Compound & Symmetry & Case & Functional & Remark & Result \\
\hline
TiMg & Pm-3m & - & GGA-PBEsol & - & near-Fermi-level density of states (DOS, window half-width ≈ 0.2 eV) 0.831 states/eV per atom; average Fermi velocity 2.164 10⁵ m/s; energy relative to the CuPt-type phase 85.71 meV per atom \\
Ru2PtNi & P4/mmm & at the lattice parameters of Fe2PtNi & RPBE & - & near-Fermi-level density of states (DOS, window half-width ≈ 0.2 eV) 1.620 states/eV per atom; average Fermi velocity 3.089 10⁵ m/s; largest on-site spin moment 0.000 μB \\
CdNiO2 & R-3m & - & GGA-PBEsol & doubtful & near-Fermi-level density of states (DOS, window half-width ≈ 0.2 eV) 0.085 states/eV per atom; DOS spin polarization near E_F 39.42 % \\
CdMoCl6 & R-3m & - & GGA-PBE & - & near-Fermi-level density of states (DOS, window half-width ≈ 0.2 eV) 0.662 states/eV per atom; DOS spin polarization near E_F 100 %; largest on-site spin moment 1.924 μB \\
Mg2Bi & P-6m2 & - & r²SCAN & - & near-Fermi-level density of states (DOS, window half-width ≈ 0.2 eV) 0.477 states/eV per atom; average Fermi velocity 9.172 10⁵ m/s; energy per atom referenced to the P6/mmm structure -79.95 meV per atom \\
CoPdSi2 & P4/mmm & - & GGA-PBE & - & near-Fermi-level density of states (DOS, window half-width ≈ 0.2 eV) 0.645 states/eV per atom; average Fermi velocity 4.300 10⁵ m/s \\
CuO & F-43m & - & GGA-PBEsol & - & near-Fermi-level density of states (DOS, window half-width ≈ 0.2 eV) 1.154 states/eV per atom; average Fermi velocity 2.818 10⁵ m/s \\
TiNbN2 & P-6m2 & uniaxial [0001] strain of +3% & LDA & - & near-Fermi-level density of states (DOS, window half-width ≈ 0.2 eV) 0.430 states/eV per atom; average Fermi velocity 3.653 10⁵ m/s \\
SrCu2Ga & R-3m & - & GGA-PBEsol & - & near-Fermi-level density of states (DOS, window half-width ≈ 0.2 eV) 0.482 states/eV per atom; average Fermi velocity 6.190 10⁵ m/s \\
YHg & Pm-3m & - & GGA-PBE & - & near-Fermi-level density of states (DOS, window half-width ≈ 0.2 eV) 1.069 states/eV per atom; average Fermi velocity 3.533 10⁵ m/s; Voigt–Reuss–Hill shear modulus 26.05 GPa; Young's modulus (Voigt–Reuss–Hill average) 68.99 GPa; stiffness matrix element C11 87.45 GPa; stiffness matrix element C12 54.38 GPa \\
Co4TaZrSi4 & C2/m & - & GGA-PBE & - & near-Fermi-level density of states (DOS, window half-width ≈ 0.2 eV) 0.475 states/eV per atom \\
PtNi4Ti5 & P4/mmm & at the lattice parameters of PtNi4Al5 & rev-vdW-DF2 & - & near-Fermi-level density of states (DOS, window half-width ≈ 0.2 eV) 1.297 states/eV per atom \\
Ti2V2Si3Ge & Pmm2 & uniaxial [001] strain of -3% & GGA-PBE & - & near-Fermi-level density of states (DOS, window half-width ≈ 0.2 eV) 0.637 states/eV per atom \\
InGa2N2As & P3m1 & -1% biaxial strain in the (11-20) plane & PBE+SOC & - & near-Fermi-level density of states (DOS, window half-width ≈ 0.2 eV) 0.105 states/eV per atom \\
LaI2 & - & sheet & PBE+D3 & - & near-Fermi-level density of states (DOS, window half-width ≈ 0.2 eV) 0.402 states/eV per atom \\
Ba2RuNbO6 & P4/mmm & uniaxial [110] strain of +2% & LDA & - & near-Fermi-level density of states (DOS, window half-width ≈ 0.2 eV) 0.429 states/eV per atom; DOS spin polarization near E_F -5.16 %; largest on-site spin moment 0.361 μB \\